DFT results

GFN1-xTB (tight binding) run on rhombohedral ordered Si0.5Sn0.5 (R-3m), (11-20) in-plane biaxial strain of -1% finished: softest optical mode frequency at q = 0 (negative if unstable) = 33.93 cm⁻¹
PBEsol run on BSb (boron antimonide), atomically thin sheet finished: softest optical mode frequency at q = 0 (negative if unstable) = -163.4 cm⁻¹
PBEsol run on orthorhombic TiSi2C3 (Cmc21) finished: softest optical mode frequency at q = 0 (negative if unstable) = 212.2 cm⁻¹
PBE run on tetragonal SnO2 (tin dioxide) (P42/nmc) (remark: doubtful) finished: softest optical mode frequency at q = 0 (negative if unstable) = 35.25 cm⁻¹, relative permittivity ε_r (electronic contribution, averaged over directions) = 6.117, directionally averaged long-wavelength refractive index = 2.473; vs experiment: SnO2 (P42/mnm): refractive index = 2 (at 589 nm); SnO2 (rutile, P42/mnm): electronic permittivity = 4 (directional average)
MACE-MPA-0 (machine-learned potential) run on Hf2TiCN2 (I4mm) finished: softest optical mode frequency at q = 0 (negative if unstable) = 118.5 cm⁻¹
PET-OMat-S (machine-learned potential) run on orthorhombic ordered InTe0.25Se0.5S0.25 (Fmm2) finished: softest optical mode frequency at q = 0 (negative if unstable) = -35.76 cm⁻¹
PBE run on double perovskite Ba2MgWO6 (Fm-3m), -1.5% uniaxial strain along [001] finished: softest optical mode frequency at q = 0 (negative if unstable) = 110.4 cm⁻¹, relative permittivity ε_r (electronic contribution, averaged over directions) = 4.514, directionally averaged long-wavelength refractive index = 2.125, linear birefringence (e-ray index minus o-ray index) = -0.004
PBE run on orthorhombic BC2N (Pmm2), +4.5% [010] uniaxial strain finished: softest optical mode frequency at q = 0 (negative if unstable) = 510.5 cm⁻¹, relative permittivity ε_r (electronic contribution, averaged over directions) = 6.134
GFN1-xTB (tight binding) run on cubic ordered Ge0.125Si0.875 (P-43m), +1% [111] uniaxial strain finished: softest optical mode frequency at q = 0 (negative if unstable) = 100.7 cm⁻¹
SevenNet-0 (machine-learned potential) run on InGe2NbO6 (P4/mmm) finished: softest optical mode frequency at q = 0 (negative if unstable) = -351.3 cm⁻¹
LDA run on YPtBi (F-43m), -0.8% uniaxial strain along [001] finished: softest optical mode frequency at q = 0 (negative if unstable) = 125.7 cm⁻¹
PBEsol run on orthorhombic ordered PbGe0.5Si0.5O4 (Cmm2) finished: softest optical mode frequency at q = 0 (negative if unstable) = 74.07 cm⁻¹